Simulation summary

spinel cadmium indium oxide was studied in PBEsol, where its formation energy equals -1.50 eV/atom. Mg<sub>6</sub>SiGe<sub>2</sub> (Immm) was studied in r²SCAN (remark: doubtful: it includes the strain energy of another functional's geometry), where its formation energy equals -0.30 eV/atom. Within PBE+D3(BJ), W3MoTe3Se5 (Pm) is found to have a formation energy of -0.35 eV/atom. Within revPBE, Cs<sub>2</sub>AgCuO<sub>2</sub> (C2/m) (remark: doubtful: it includes the strain energy of another functional's geometry) is found to have a formation energy of -0.91 eV/atom. Within WC, Ga<sub>2</sub>AlBN<sub>2</sub>P<sub>2</sub> (Pm) (remark: doubtful: it includes the strain energy of another functional's geometry) is found to have a formation energy of -0.42 eV/atom. Within AM05, Ca<sub>3</sub>Ag<sub>3</sub>PSb<sub>2</sub> (P-6) (remark: doubtful: it includes the strain energy of another functional's geometry) is found to have a formation energy of -0.72 eV/atom. V<sub>2</sub>CSi (R-3m) was studied in PET-OMAD-S (machine-learned potential), where its formation energy equals -0.57 eV/atom. ordered Hf<sub>0.5</sub>Ti<sub>0.5</sub>N (P-3m1) was studied in PBEsol, where its formation energy equals -1.61 eV/atom.